Task: estimate the LAK result for AgScSi2 (space group P4/nmm).
Answer: average DOS within approximately ±0.2 eV of the Fermi level 0.416 states/eV per atom